DFT results

HSE06 predicts that rhombohedral PdPt2Bi2 (space group R-3m) (biaxially strained by +2% in the (0001) plane, cell otherwise fixed) has a computed band gap of 0.00 eV.